DFT results

Ag1 Au2 Pd5 [Pbam], neutral V_Pd defect (site 2 of 3), pure-element reservoirs, 32-atom supercell / r2SCAN / ΔEf: 1.15 eV
Ba6Mg2In [Fmmm] / LDA / density of states within about 0.4 eV of the Fermi energy: 0.908 states/eV per atom
Zr2GaN [R3m] / SevenNet-l3i5 (machine-learned potential) / GH: 49.66 GPa / Young's modulus (Voigt–Reuss–Hill average): 134.8 GPa / c11: 239.2 GPa / c12: 147.3 GPa / c13: 118.2 GPa / c33: 187.4 GPa
Al1 Au3 Mn2 [P4mm], neutral V_Al defect, 24 atoms per supercell / r2SCAN / density of states within about 0.4 eV of the Fermi energy: 0.273 states/eV per atom / spin polarization near EF: 1.15 % / total magnetization of the cell: 34.57 Bohr magnetons / largest single-site spin moment (m_max): 4.350 Bohr magnetons
Al1 O6 Sr2 Zr1 [I4/mmm], S_O defect, substitution level 1/18 / HSE06 / substitutional energy: 3.31 eV
USbTe [P4/nmm], neutral Sb vacancy, 24-atom cell, from the pure elements / HSE06 (remark: doubtful: it includes the strain energy of another functional's geometry) / ΔEf: 1.22 eV
Co1 Fe7 [P-6m2], (11-20) surface plane, 4.9 Å thick layer / LDA (remark: doubtful) / density of states within about 0.2 eV of the Fermi energy: 2.250 states/eV per atom
Sc3Te2Se2 [P-1], Ga substituting for Sc (next to 3 Se and 3 Te), 1 in 12 / SG4 (remark: doubtful: it includes the strain energy of another functional's geometry) / substitutional energy: 2.93 eV
Ba3 Ge2 Ni1 O8 [P-3m1], Ga_Ge defect, substitution level 1/4 / BEEF-vdW / total magnetization of the cell: 3.014 Bohr magnetons / largest single-site spin moment (m_max): 1.618 Bohr magnetons
K3Na2I5 [Immm], S substituting for I (next to 4 K and 2 Na), 1 in 15 / HSE06 (remark: doubtful: two programs disagree under PBEsol) / largest single-site spin moment (m_max): 0.819 Bohr magnetons
Ir3 Ni4 [I4/mmm] / PBEsol / unit-cell parameter a: 2.655 Å / lattice constant c: 23.93 Å
Hf6C5O [C2/m], neutral C vacancy (site 2 of 3), 36-atom cell, from the pure elements / HSE06 (remark: doubtful: it includes the strain energy of another functional's geometry) / ΔEf: 2.09 eV
As1 Te2 Tl1 [R3m], neutral Cu_i defect, pure-element reservoirs, 28-atom supercell / HSE06 (remark: doubtful: it includes the strain energy of another functional's geometry) / ΔEf: 0.47 eV
Al2 C1 Y6 [Fm-3m] / HSE06 (remark: doubtful: it includes the strain energy of another functional's geometry) / formation enthalpy: -0.42 eV/atom
Nb1 S8 Sn1 W2 [P3m1], Cr_W defect (site 2 of 2), substitution level 1/6 / r2SCAN / spin polarization near EF: -29.21 % / largest single-site spin moment (m_max): 1.754 Bohr magnetons
Y3 Zn11 [C2/m], neutral O_i defect, supercell size: 28 atoms, chemical potential limit: Y-rich / MACE-MPA-0 (machine-learned potential) / ΔEf: -3.43 eV